First-principles data

InSc2F9 (Cmmm); DFT (PBEsol); Hill shear modulus: 39.97 GPa; modulus of elasticity (Hill average): 105.2 GPa; VRH Poisson's ratio: 0.316; vL (polycrystal): 6.915 km/s; speed of sound (shear waves, polycrystal): 3.588 km/s